DFT results

CsLuO₈Te₃ (R3̄, #148) was studied in DFT (r2SCAN), where its calculated least direct gap equals 3.84 eV and its calculated band gap with spin-orbit coupling equals 3.71 eV. Within r²SCAN+rVV10, LaPo₂ (P4/nmm, #129) is found to have a formation energy of -1.37 eV per atom. ClGaO₂Sn (P2₁/m, #11) was studied in r²SCAN+rVV10, where its electron mass within layers equals 0.96 m_e, its electron density of states mass equals 2.2 m_e, its effective density of conduction states at 300 K equals 7.9e+19 per cm³, its distance to the next conduction band equals 0.92 eV, its hole mass equals 2.1 m_e and its hole mass within layers equals 3.3 m_e. Within r²SCAN+U, FeO₆SbTi (P3̄1c, #163) is found to have a mean Bader charge (Fe) of 2.02 e, a mean Bader charge (Ti) of 2.39 e, a mean Bader charge (Sb) of 3.06 e and a mean Bader charge (O) of -1.25 e. Within DFT (r2SCAN), CoErGa (Pnma, #62) is found to have a mean interband ε2 from 800 to 2500 nm of 36. Within DFT (r2SCAN), Zr5Pb3As (P63/mcm) is found to have an interband ε2 (0.5 eV) of 31, an interband ε2 (0.75 eV) of 32, an interband ε2 (1 eV) of 30, an interband ε2 (1.25 eV) of 22, an interband ε2 (1.5 eV) of 23 and an interband ε2 (2 eV) of 20. Within r²SCAN shifted to the HSE06 gap, Gd₂Na₂O₁₀Ti₃ (I4/mmm, #139) is found to have a refractive index at long wavelengths of 2.11, an electronic permittivity of 4.44, a refractive index at 589 nm of 2.17, a birefringence at long wavelengths of 0.036, a birefringence at 589 nm of 0.033 and a Abbe number of 26. Cs₄HoSe₈Y₃ (R3̄m, #166) was studied in r²SCAN+rVV10 shifted to the HSE06 gap, where its refractive index at long wavelengths equals 2.28, its electronic permittivity equals 5.18, its refractive index at 589 nm equals 2.42, its birefringence at long wavelengths equals 0.062, its birefringence at 589 nm equals 0.088 and its onset of direct absorption at 1 per μm equals 3.33 eV. Within DFT (r2SCAN), ScZnGaSn (Pmmm) is found to have a permittivity at 633 nm (ε1) of -9.0 and a permittivity at 633 nm (ε2) of 33. Within DFT (r2SCAN), RbTlGe2F6 (C2/c) is found to have an energy above hull of 99 meV/atom, a cohesive energy of 3.95 eV/atom, a density of 4.46 g/cm³ and a formation energy with spin-orbit coupling of -2.341 eV/atom. Within r²SCAN+U, Cr₂O₈TaZr (Cmmm, #65) is found to have a net magnetic moment of 0.42 μB per atom. Within DFT (r2SCAN), Ga₂MgZn₅ (Immm, #71) is found to have an interband ε2 (3 eV) of 17 and an interband ε2 (5 eV) of 2.8. Na₂SiO₂(OH)₂·5H₂O (P2₁, #4) was studied in r²SCAN+rVV10, where its gap slope with pressure equals 137 meV/GPa, its calculated gap slope with log volume equals -5.19 eV, its calculated least direct gap slope with log volume equals -5.21 eV and its hydrostatic bulk modulus equals 37.8 GPa. Within DFT (r2SCAN), Ru₅SiV₄ (P4/mmm, #123) is found to have a colour CIELAB (L*) of 81, a colour CIELAB (a*) of 1, a colour CIELAB (b*) of -3 and a colour CIELAB (C*) of 3. Within DFT (r2SCAN), Ag₂Mg₃Sr₂ (C2/m, #12) is found to have a volume of 27.5 Å³ per atom. K₂O₇Se₂ (C2/c, #15) was studied in DFT (r2SCAN), where its electron mass (at 5° from [101]) equals 0.64 m_e, its electron mass (at 23° from c) equals 0.87 m_e and its electron mass (along b) equals 0.88 m_e. GaIr₂Sc₆ (Immm, #71) was studied in DFT (r2SCAN), where its mean Bader charge (Sc) equals 1.27 e, its mean Bader charge (Ir) equals -2.70 e and its mean Bader charge (Ga) equals -2.22 e. Within DFT (r2SCAN), AlFe₅Pt₆ (Cmmm, #65) is found to have a mean Bader charge (Fe) of 0.76 e, a mean Bader charge (Pt) of -0.99 e and a mean Bader charge (Al) of 2.13 e. Within DFT (r2SCAN), B₆O₁₆Ra₃Si₂ (P1̄, #2) is found to have a formation energy of -2.93 eV per atom. BGe₃H₄NO₈ (P1̄, #2) was studied in DFT (r2SCAN), where its distance to the next valence band equals 0.02 eV. K2SCl4 (I4/mmm) was studied in r²SCAN+rVV10 shifted to the HSE06 gap, where its refractive index at long wavelengths equals 1.88, its electronic permittivity equals 3.54, its refractive index at 589 nm equals 1.95, its birefringence at long wavelengths equals 0.459, its birefringence at 589 nm equals 0.539 and its Abbe number equals 16. Within r²SCAN+rVV10, As₃Ba₃Ga (Pnma, #62) is found to have an electron mass (along b) of 0.17 m_e, an electron mass (along c) of 1.4 m_e and an electron mass (along a) of 2.0 m_e. Within DFT (r2SCAN), MnTa₈ (I4/mmm, #139) is found to have a unscreened plasma energy of free electrons of 5.63 eV, a least unscreened plasma energy over polarisations of 4.97 eV, a lowest plasmon of 21.41 eV, a plasmonic quality −ε1/ε2 at 633 nm of 0.32, a sunlight absorbed by an opaque piece of 34 % and a daylight through a 10 nm film of 29 %. pentahydrite (MgSO₄·5H₂O) was studied in GW (G0W0 from r²SCAN), where its calculated band gap equals 9.41 eV.